Calculations on wurtzite AlN with Sc on 41.7% of the cation sites ((0001) film at 0% biaxial strain, one quasi-random Al28Sc20N48 cell, lowest unconstrained path found for polarization reversal in 48 formula units) with LDA (remark: not checked against measurements) yield an energy barrier to polarisation reversal, ΔE_b of 49.5 meV per formula unit.
Calculations on ZrO₂:Sr (Pca2₁, 3.12% cation-site substitution, 1.56% of O sites vacant for charge balance) ((111) film at -2% biaxial strain, one quasi-random Zr31SrO63 cell, uniform polarization reversal through the tetragonal structure) with r2SCAN (remark: not checked against measurements) yield an energy barrier to polarisation reversal, ΔE_b of 43.5 meV per formula unit, an energy offset of the reversed-polarization state from the starting state, without dopant migration of 34.1 meV per formula unit and a c-axis spontaneous polarization, half the polarization change on switching of 49.5 μC/cm².
Calculations on wurtzite Al₀.₆₇Sc₀.₃₃N with Be on 12.5% of the cation sites and compensating vacancies on 4.17% of the N sites (stress-free, one quasi-random Al26Sc16Be6N46 cell, uniform polarization reversal through the layered hexagonal structure) with HSE06 on r2SCAN+rVV10 geometries (remark: not checked against measurements) yield an energy barrier to polarisation reversal, ΔE_b of 118.6 meV per formula unit.
Calculations on Sc-doped wurtzite AlN with Sc on 25% of cation sites ((0001) film at +1% biaxial strain, one quasi-random Al36Sc12N48 cell, uniform polarization reversal through the layered hexagonal structure) with HSE06 on r2SCAN+rVV10 geometries (remark: not checked against measurements) yield an energy barrier to polarisation reversal, ΔE_b of 214.1 meV per formula unit.
With HSE06 on r2SCAN+rVV10 geometries, we obtain for polar orthorhombic ZrO₂ with Ce substituting for 25% of the cations (stress-free, one quasi-random Zr24Ce8O64 cell, uniform polarization reversal through the tetragonal structure) (remark: not checked against measurements; the polar phase is strongly distorted; the path passes a structure below both polar states) an energy barrier to polarisation reversal, ΔE_b of 4.0 meV per formula unit.
With r2SCAN, we obtain for HfO₂:Ba (Pca2₁, 3.12% cation-site substitution, 1.56% of O sites vacant for charge balance) ((111) film at -3% biaxial strain, one quasi-random Hf31BaO63 cell, lowest unconstrained path found for polarization reversal in 32 formula units) (remark: not checked against measurements) an energy barrier to polarisation reversal, ΔE_b of 22.4 meV per formula unit.
Calculations on HfO₂:Sr (Pca2₁, 3.12% cation-site substitution, 1.56% of O sites vacant for charge balance) ((111) film at +2% biaxial strain, one quasi-random Hf31SrO63 cell, uniform polarization reversal with oxygen crossing the cation planes, through Pbcm) with LDA (remark: not checked against measurements) yield an energy barrier to polarisation reversal, ΔE_b of 166.2 meV per formula unit, an energy offset of the reversed-polarization state from the starting state, without dopant migration of -0.3 meV per formula unit and a c-axis spontaneous polarization, half the polarization change on switching of 68.5 μC/cm².
With r2SCAN, we obtain for polar orthorhombic Hf₀.₅Zr₀.₅O₂ with Ce substituting for 6.25% of the cations ((001) film at +1% biaxial strain, one quasi-random Hf15Zr15Ce2O64 cell, lowest unconstrained path found for polarization reversal in 32 formula units) (remark: not checked against measurements) an energy barrier to polarisation reversal, ΔE_b of 27.1 meV per formula unit.
With r2SCAN+rVV10, we obtain for Hf₀.₅Zr₀.₅O₂:La (Pca2₁, 6.25% cation-site substitution, 1.56% of O sites vacant for charge balance) ((111) film at -3% biaxial strain, one quasi-random Hf15Zr15La2O63 cell, uniform polarization reversal with oxygen crossing the cation planes, through Pbcm) (remark: not checked against measurements) an energy barrier to polarisation reversal, ΔE_b of 110.1 meV per formula unit, an energy offset of the reversed-polarization state from the starting state, without dopant migration of 13.5 meV per formula unit, a c-axis spontaneous polarization, half the polarization change on switching of 62.2 μC/cm² and a spontaneous polarization in the film thickness direction of 37.6 μC/cm².
With LDA, we obtain for polar orthorhombic ZrO₂ with Ti substituting for 6.25% of the cations ((111) film at +3% biaxial strain, one quasi-random Zr30Ti2O64 cell, lowest unconstrained path found for polarization reversal in 32 formula units) (remark: not checked against measurements; the polar phase is strongly distorted) an energy barrier to polarisation reversal, ΔE_b of 0.7 meV per formula unit.
With r2SCAN+rVV10, we obtain for polar orthorhombic (Pca21) HfO₂ with Gd on 6.25% of the cation sites and Nb on 6.25% of the cation sites (stress-free, one quasi-random Hf28Gd2Nb2O64 cell, uniform polarization reversal with oxygen crossing the cation planes, through Pbcm) (remark: not checked against measurements) an energy barrier to polarisation reversal, ΔE_b of 152.8 meV per formula unit, an energy offset of the reversed-polarization state from the starting state, without dopant migration of 1.5 meV per formula unit and a c-axis spontaneous polarization, half the polarization change on switching of 67.5 μC/cm².
Calculations on polar orthorhombic (Pca21) Hf0.5Zr0.5O2 with Ti on 6.25% of the cation sites ((111) film at -2% biaxial strain, one quasi-random Hf15Zr15Ti2O64 cell, uniform polarization reversal with oxygen crossing the cation planes, through Pbcm) with r2SCAN+rVV10 (remark: not checked against measurements) yield an energy barrier to polarisation reversal, ΔE_b of 117.2 meV per formula unit, an energy offset of the reversed-polarization state from the starting state, without dopant migration of -2.3 meV per formula unit, a c-axis spontaneous polarization, half the polarization change on switching of 65.6 μC/cm² and a spontaneous polarization in the film thickness direction of 39.1 μC/cm².
Calculations on B-doped wurtzite AlN with B on 20.8% of cation sites (stress-free, one quasi-random Al38B10N48 cell, uniform polarization reversal through the layered hexagonal structure) with HSE06 on r2SCAN+rVV10 geometries (remark: not checked against measurements) yield an energy barrier to polarisation reversal, ΔE_b of 320.5 meV per formula unit.
With r2SCAN, we obtain for HfO₂:Ca (Pca2₁, 3.12% cation-site substitution, 1.56% of O sites vacant for charge balance) ((001) film at -1% biaxial strain, one quasi-random Hf31CaO63 cell, uniform polarization reversal with the polar and spacer layers swapping roles) (remark: not checked against measurements) an energy barrier to polarisation reversal, ΔE_b of 78.1 meV per formula unit, an energy offset of the reversed-polarization state from the starting state, without dopant migration of 20.4 meV per formula unit and a c-axis spontaneous polarization, half the polarization change on switching of 51.4 μC/cm².
Calculations on Pca21-phase ZrO₂ doped with 6.25% La and 3.12% Ge (cation-site basis) and containing 1.56% compensating O vacancies (O-site basis) (stress-free, one quasi-random Zr29La2GeO63 cell, uniform polarization reversal with the polar and spacer layers swapping roles) with r2SCAN (remark: not checked against measurements; includes an atom's hop to another site) yield an energy barrier to polarisation reversal, ΔE_b of 24.3 meV per formula unit, an energy offset of the reversed-polarization state from the starting state, without dopant migration of 18.2 meV per formula unit and a c-axis spontaneous polarization, half the polarization change on switching of 39.5 μC/cm².
With LDA, we obtain for polar orthorhombic (Pca21) HfO2 ((011) film at -1% biaxial strain, uniform polarization reversal with the polar and spacer layers swapping roles) (remark: not checked against measurements) an energy barrier to polarisation reversal, ΔE_b of 76.4 meV per formula unit and a c-axis spontaneous polarization, half the polarization change on switching of 58.7 μC/cm².
With LDA, we obtain for wurtzite AlN with 25% Mg and 12.5% Ta on the cation sublattice ((0001) film at 0% biaxial strain, one quasi-random Al30Mg12Ta6N48 cell, uniform polarization reversal through the layered hexagonal structure) (remark: not checked against measurements) an energy barrier to polarisation reversal, ΔE_b of 189.9 meV per formula unit, an energy offset of the reversed-polarization state from the starting state, without dopant migration of -0.6 meV per formula unit and a c-axis spontaneous polarization, half the polarization change on switching of 122.1 μC/cm².
With r2SCAN, we obtain for polar orthorhombic (Pca21) ZrO₂ with Y on 6.25% of the cation sites and Nb on 6.25% of the cation sites ((001) film at 0% biaxial strain, one quasi-random Zr28Y2Nb2O64 cell, uniform polarization reversal through the tetragonal structure) (remark: not checked against measurements) an energy barrier to polarisation reversal, ΔE_b of 30.9 meV per formula unit, an energy offset of the reversed-polarization state from the starting state, without dopant migration of -3.2 meV per formula unit and a c-axis spontaneous polarization, half the polarization change on switching of 50.7 μC/cm².
With r2SCAN+rVV10, we obtain for Hf₀.₅Zr₀.₅O₂ in space group Pca2₁ (No. 29) ((001) film at 0% biaxial strain, one quasi-random Hf16Zr16O64 cell, lowest unconstrained path found for polarization reversal in 32 formula units) (remark: not checked against measurements) an energy barrier to polarisation reversal, ΔE_b of 35.5 meV per formula unit.
With HSE06 on r2SCAN+rVV10 geometries, we obtain for Pca21-phase Hf₀.₅Zr₀.₅O₂ doped with 3.12% La and 3.12% Y (cation-site basis) and containing 1.56% compensating O vacancies (O-site basis) (stress-free, one quasi-random Hf15Zr15LaYO63 cell, uniform polarization reversal with the polar and spacer layers swapping roles) (remark: not checked against measurements; the band's highest image may be no saddle; may be too low, as this method's own top may lie elsewhere; another path to the same state is lower) an energy barrier to polarisation reversal, ΔE_b of 41.5 meV per formula unit.
Calculations on Hf₀.₅Zr₀.₅O₂:Dy (Pca2₁, 12.5% cation-site substitution, 3.12% of O sites vacant for charge balance) (stress-free, one quasi-random Hf14Zr14Dy4O62 cell, lowest unconstrained path found for polarization reversal in 32 formula units) with r2SCAN (remark: not checked against measurements) yield an energy barrier to polarisation reversal, ΔE_b of 67.6 meV per formula unit.
Calculations on wurtzite Ga0.75Sc0.25N with In on 8.33% of the cation sites (stress-free, one quasi-random Ga32Sc12In4N48 cell, lowest unconstrained path found for polarization reversal in 48 formula units) with r2SCAN+rVV10 (remark: not checked against measurements) yield an energy barrier to polarisation reversal, ΔE_b of 90.3 meV per formula unit.
With HSE06 on r2SCAN+rVV10 geometries, we obtain for Sc-doped wurtzite GaN with Sc on 45.8% of cation sites (stress-free, one quasi-random Ga26Sc22N48 cell, uniform polarization reversal through the layered hexagonal structure) (remark: not checked against measurements) an energy barrier to polarisation reversal, ΔE_b of 117.5 meV per formula unit.
With r2SCAN, we obtain for Gd-doped wurtzite AlN with Gd on 25% of cation sites (stress-free, one quasi-random Al36Gd12N48 cell, lowest unconstrained path found for polarization reversal in 48 formula units) (remark: not checked against measurements) an energy barrier to polarisation reversal, ΔE_b of 51.7 meV per formula unit.
With r2SCAN, we obtain for La-doped wurtzite AlN with La on 8.33% of cation sites ((0001) film at +3% biaxial strain, one quasi-random Al44La4N48 cell, lowest unconstrained path found for polarization reversal in 48 formula units) (remark: not checked against measurements) an energy barrier to polarisation reversal, ΔE_b of 51.5 meV per formula unit.
With PBEsol, we obtain for HfO₂:Dy (Pca2₁, 12.5% cation-site substitution, 3.12% of O sites vacant for charge balance) (stress-free, one quasi-random Hf28Dy4O62 cell, lowest unconstrained path found for polarization reversal in 32 formula units) (remark: not checked against measurements) an energy barrier to polarisation reversal, ΔE_b of 34.7 meV per formula unit.
Calculations on Dy-doped wurtzite AlN with Dy on 16.7% of cation sites (stress-free, one quasi-random Al40Dy8N48 cell, lowest unconstrained path found for polarization reversal in 48 formula units) with LDA (remark: not checked against measurements) yield an energy barrier to polarisation reversal, ΔE_b of 66.3 meV per formula unit.
With HSE06 on r2SCAN+rVV10 geometries, we obtain for Nb- and N-doped o-HfO₂ (Pca2₁), Nb on 6.25% of cation sites and N on 3.12% of anion sites (stress-free, one quasi-random Hf30Nb2O62N2 cell, uniform polarization reversal with the polar and spacer layers swapping roles) (remark: not checked against measurements; may be too low, as this method's own top may lie elsewhere) an energy barrier to polarisation reversal, ΔE_b of 37.2 meV per formula unit.
With LDA, we obtain for wurtzite AlN with Li on 4.17% of the cation sites and V on 4.17% of the cation sites (stress-free, one quasi-random Al44Li2V2N48 cell, lowest unconstrained path found for polarization reversal in 48 formula units) (remark: not checked against measurements) an energy barrier to polarisation reversal, ΔE_b of 84.7 meV per formula unit.
With PBEsol, we obtain for ZrO₂ in space group Pca2₁ (No. 29) ((001) film at +3% biaxial strain, uniform polarization reversal with the polar and spacer layers swapping roles) (remark: not checked against measurements) an energy barrier to polarisation reversal, ΔE_b of 9.1 meV per formula unit and a c-axis spontaneous polarization, half the polarization change on switching of 41.4 μC/cm².
With LDA, we obtain for ZrO₂:Y (Pca2₁, 6.25% cation-site substitution, 1.56% of O sites vacant for charge balance) ((001) film at -1% biaxial strain, one quasi-random Zr30Y2O63 cell, uniform polarization reversal with the polar and spacer layers swapping roles) (remark: not checked against measurements) an energy barrier to polarisation reversal, ΔE_b of 30.1 meV per formula unit, an energy offset of the reversed-polarization state from the starting state, without dopant migration of 20.3 meV per formula unit and a c-axis spontaneous polarization, half the polarization change on switching of 51.7 μC/cm².
Calculations on polar orthorhombic (Pca21) Hf0.25Zr0.75O2 with Ce on 6.25% of the cation sites (stress-free, one quasi-random Zr23Hf7Ce2O64 cell, uniform polarization reversal with oxygen crossing the cation planes, through Pbcm) with PBEsol (remark: not checked against measurements) yield an energy barrier to polarisation reversal, ΔE_b of 141.3 meV per formula unit, an energy offset of the reversed-polarization state from the starting state, without dopant migration of -0.5 meV per formula unit and a c-axis spontaneous polarization, half the polarization change on switching of 68.3 μC/cm².